Calculated properties

Crystal & Symmetry & System & Theory & Result \\
\hline
SnGe & F-43m & at 1 GPa & LDA & density of electronic states g(E) within roughly 0.2 eV on either side of the Fermi level 0.048 states/eV per atom \\
Cd3S2Te & C2/m & +2.25% shear strain between [010] and [100] & PBE & density of electronic states g(E) within roughly 0.4 eV on either side of the Fermi level 0.140 states/eV per atom \\